Simulation summary

r²SCAN gives a neutral Pt monovacancy in YScRhPt in P4mm (32-atom supercell, referenced to the pure elements) a formation energy of 2.2 eV.

r²SCAN gives CaLa2Ag2Al7 in R3m a density of states within about 0.4 eV of the Fermi level of 0.402 states/eV per atom and an energy of mixing from Ca3Ag2Al7 and La3Ag2Al7 in the R-3m structure of 4.297 meV/atom.

r²SCAN predicts that a Sc dopant on a Nb site in Nb3Al2C in P4_132 (substituted fraction x = 1/12) has a lattice constant a of 7.115 Å, a mean distance from the doped site to its 2 nearest neighbours of 2.261 Å and a change in volume per atom of 0.983 %.

optB88-vdW gives the (100) surface plane of InMnF3 in Ama2 (8.1 Å thick layer) (remark: not the ground state) an electron affinity of 3.1 eV.

vdW-DF3-opt1 predicts that Ca3Ag3As2Sb in P31m has a calculated widest gap near the Fermi level of 0.254 eV and a calculated gap between filled and empty levels of 0.254 eV.

r²SCAN predicts that a thin film exposing the (110) face of Zr3RuO (ca. 9 Å thick, in the ordered crystal's own setting) has a density of states within about 0.2 eV of the Fermi level of 0.770 states/eV per atom.

vdW-DF2 gives Sc3AlO6 in C2/m a calculated widest gap near the Fermi level of 3.194 eV and a calculated gap between filled and empty levels of 3.194 eV.

HISS gives Ba2MgPd4Sb3 in P-4m2 a density of states within about 0.4 eV of the Fermi level of 0.336 states/eV per atom.

WC gives the (100) surface plane of ordered Mg0.4Zn0.6Se in I-4m2 (6.1 Å thick layer) a calculated band gap of 2.1 eV.

PBEsol gives WAu9Sn2 in P1 (middle one of the dopant pairs) (remark: doubtful: the reference from which the result counts may be unsound) an interaction energy of the pair (negative for attraction) of -0.314 eV.

r2SCAN+D3(BJ) predicts that Sc2Sb2Se3Te3 in Cm has a hole mass (harmonic mean over directions) of 0.509 m_e.

MACE-MPA-0 (machine-learned potential) gives IrRhNi2Al4 in R-3m a shear modulus (Hill average) of 59.25 GPa, a Young's modulus (Hill average) of 161.0 GPa, an elastic constant C11 of 304.9 GPa, an elastic constant C12 of 146.1 GPa, an elastic constant C13 of 118.2 GPa and an elastic constant C33 of 333.3 GPa.

HSE06 predicts that a Ga dopant on a Tl site in TlIn5S6 in P2_1/m (substituted fraction x = 1/4) has a calculated widest gap near the Fermi level of 1.753 eV and a calculated gap between filled and empty levels of 1.753 eV.

LDA gives the (100) surface of Pb3SeTe2 in Pmmn (8.9 Å film) an electron affinity of 3.9 eV.

PBEsol gives a Ga dopant on a Zn site in BaLaAu2Zn2 in P-3m1 (doped with 25% gallium) a density of states within about 0.4 eV of the Fermi level of 0.696 states/eV per atom.

PET-MAD-S 1.6 (machine-learned potential) gives Hf2Ta4Si3Ge in Amm2 a volume of 16 Å³ per atom.